[PBE0] α-alumina, O(i)–H(i) center: double donor level (+2/+1) above Ev = 1.08 eV, transition level (+1/-1) above Ev = 3.91 eV
[r2SCAN with HSE06 band edges] rock-salt lithium hydride, Ca(Li) (remark: further charges may be stable): donor level (+1/0) above Ev = 3.88 eV, donor level (+1/0) below Ec = 0.09 eV